## rhombohedral Na2Li4InSb (10-10) surface in R-3m, slab thickness = 5.6 Å
GGA-PBEsol results
⟨dNN⟩: 2.825 Å
slab thickness d between the centres of the outermost atoms: 6.103 Å
shortest interatomic contact: 2.601 Å

## tetragonal LuOs2Si2 (100) surface in I4/mmm, slab thickness = 8.2 Å
GGA-PBEsol results
⟨dNN⟩: 2.496 Å
slab thickness d between the centres of the outermost atoms: 6.363 Å
shortest interatomic contact: 2.339 Å

## CuPt-ordered GaAlAs2 (11-20) surface, slab thickness = 4.0 Å
LDA results
⟨dNN⟩: 2.380 Å
slab thickness d between the centres of the outermost atoms: 2.483 Å
shortest interatomic contact: 2.379 Å

## HgZnSe2 in P3m1, (11-20) surface, 8.3 Å film
GGA-PBEsol results
⟨dNN⟩: 2.453 Å
slab thickness d between the centres of the outermost atoms: 6.949 Å
shortest interatomic contact: 2.377 Å

## trigonal GeSSe in P3m1, sheet, 2 layers thick
PBE+D3(BJ) results
⟨dNN⟩: 2.478 Å
z_max − z_min of the atomic positions: 8.859 Å
average layer spacing d_avg: 5.987 Å

## wurtzite BeO in P63mc, (11-20) surface, 13.5 Å film
GGA-PBEsol results
⟨dNN⟩: 1.611 Å
slab thickness d between the centres of the outermost atoms: 12.09 Å
shortest interatomic contact: 1.524 Å

## monoclinic CoPd (100) surface in C2/m, slab thickness = 17.4 Å
GGA-PBE results
⟨dNN⟩: 2.515 Å
slab thickness d between the centres of the outermost atoms: 15.36 Å
shortest interatomic contact: 2.404 Å

## zinc telluride (110) surface, slab thickness = 8.7 Å
GGA-PBE results
⟨dNN⟩: 2.625 Å
slab thickness d between the centres of the outermost atoms: 6.970 Å
shortest interatomic contact: 2.616 Å

## orthorhombic CdSbS2Cl (001) surface in Pnma, slab thickness = 12.8 Å
GGA-PBE results
⟨dNN⟩: 2.508 Å
slab thickness d between the centres of the outermost atoms: 11.11 Å
shortest interatomic contact: 2.370 Å

## monoclinic Cd4S2SeTe (010) surface in Cm, slab thickness = 4.3 Å
r²SCAN results
⟨dNN⟩: 2.523 Å
slab thickness d between the centres of the outermost atoms: 3.604 Å
shortest interatomic contact: 2.469 Å

## tetragonal CoNiSi4 (101) surface in P4/mmm, slab thickness = 9.3 Å
GGA-PBE results
⟨dNN⟩: 2.309 Å
slab thickness d between the centres of the outermost atoms: 7.691 Å
shortest interatomic contact: 2.282 Å

## TiTaSiGe in Cm, (010) surface, 7.1 Å film
GGA-PBE results
⟨dNN⟩: 2.521 Å
slab thickness d between the centres of the outermost atoms: 5.690 Å
shortest interatomic contact: 2.470 Å

## L10 PdPt (101) surface, slab thickness = 9.0 Å
GGA-PBEsol results
⟨dNN⟩: 2.721 Å
slab thickness d between the centres of the outermost atoms: 6.822 Å
shortest interatomic contact: 2.702 Å

## orthorhombic ZrTiN (010) surface in Cmmm, slab thickness = 3.8 Å
GGA-PBE results
⟨dNN⟩: 2.115 Å
slab thickness d between the centres of the outermost atoms: 2.888 Å
shortest interatomic contact: 2.084 Å

## Hf2SnS3O3, sheet
GGA-PBEsol results
⟨dNN⟩: 2.196 Å
z_max − z_min of the atomic positions: 3.259 Å
cell length a: 3.369 Å
lattice parameter b: 17.78 Å
S–neighbour distance averaged over the 3 closest atoms: 2.543 Å
O–neighbour distance averaged over the 3 closest atoms: 2.117 Å

## monoclinic AuCu3Sn4 (010) surface in C2/m, slab thickness = 10.7 Å
GGA-PBE results
⟨dNN⟩: 2.625 Å
slab thickness d between the centres of the outermost atoms: 8.445 Å
shortest interatomic contact: 2.553 Å

## SnSi4C2Ge3 in Cm, (010) surface, 7.3 Å film
GGA-PBEsol results
⟨dNN⟩: 2.028 Å
slab thickness d between the centres of the outermost atoms: 6.621 Å
shortest interatomic contact: 1.783 Å

## monoclinic CuGaSeTe (010) surface in Cc, slab thickness = 12.5 Å
GGA-PBE results
⟨dNN⟩: 2.463 Å
slab thickness d between the centres of the outermost atoms: 10.97 Å
shortest interatomic contact: 2.355 Å

## monoclinic NbWMoS6 in Cm, sheet, 1-layer-thick film
PBE+D3(BJ) results
⟨dNN⟩: 2.415 Å
z_max − z_min of the atomic positions: 3.149 Å
cell length a: 3.221 Å
lattice parameter b: 16.74 Å

## tetragonal CoNiAl2 (110) surface in P4/mmm, slab thickness = 6.1 Å
GGA-PBE results
⟨dNN⟩: 2.446 Å
slab thickness d between the centres of the outermost atoms: 4.264 Å
shortest interatomic contact: 2.399 Å

## L12 PdCu3 (111) surface, slab thickness = 6.4 Å
GGA-PBE results
⟨dNN⟩: 2.591 Å
slab thickness d between the centres of the outermost atoms: 4.291 Å
shortest interatomic contact: 2.575 Å

## RuPt in Pmn21, (100) surface, 5.4 Å film
r²SCAN results
⟨dNN⟩: 2.535 Å
slab thickness d between the centres of the outermost atoms: 4.035 Å
shortest interatomic contact: 2.427 Å

## rhombohedral ZnBi2Se4 in R-3m, sheet, 2 layers thick
PBE+D3(BJ) results
⟨dNN⟩: 2.777 Å
z_max − z_min of the atomic positions: 22.53 Å
average layer spacing d_avg: 12.55 Å

## rhombohedral Al2PAs (11-20) surface in R3m, slab thickness = 9.9 Å
GGA-PBE results
⟨dNN⟩: 2.386 Å
slab thickness d between the centres of the outermost atoms: 8.560 Å
shortest interatomic contact: 2.333 Å

## CsGaS2-mC16 (001) surface, slab thickness = 13.8 Å
GGA-PBE results
⟨dNN⟩: 2.617 Å
slab thickness d between the centres of the outermost atoms: 12.77 Å
shortest interatomic contact: 2.141 Å

## CaRuO3 in Pnma, (100) surface, 8.3 Å film
r²SCAN results
⟨dNN⟩: 2.005 Å
slab thickness d between the centres of the outermost atoms: 7.467 Å
shortest interatomic contact: 1.827 Å

## GaAl2PAs2 in Imm2, (010) surface, 6.0 Å film
GGA-PBE results
⟨dNN⟩: 2.418 Å
slab thickness d between the centres of the outermost atoms: 4.493 Å
shortest interatomic contact: 2.385 Å

## tetragonal Si2CGe (100) surface in P-4m2, slab thickness = 15.6 Å
GGA-PBEsol results
⟨dNN⟩: 2.063 Å
slab thickness d between the centres of the outermost atoms: 15.59 Å
shortest interatomic contact: 1.832 Å

## monoclinic nickel trialuminide (010) surface in C2/m, slab thickness = 8.3 Å
GGA-PBEsol results
⟨dNN⟩: 2.531 Å
slab thickness d between the centres of the outermost atoms: 7.191 Å
shortest interatomic contact: 2.400 Å

## cubic thorium dodecaboride (001) surface in Fm-3m, slab thickness = 11.3 Å
r²SCAN results
⟨dNN⟩: 1.785 Å
slab thickness d between the centres of the outermost atoms: 9.669 Å
shortest interatomic contact: 1.661 Å

## Fe3CoNi2 in C2/m, (010) surface, 7.2 Å film
GGA-PBE results
⟨dNN⟩: 2.448 Å
slab thickness d between the centres of the outermost atoms: 5.424 Å
shortest interatomic contact: 2.421 Å

## stishovite (SiO2) in P42/mnm, (110) surface, 5.9 Å film
LDA results
⟨dNN⟩: 1.694 Å
slab thickness d between the centres of the outermost atoms: 5.479 Å
shortest interatomic contact: 1.655 Å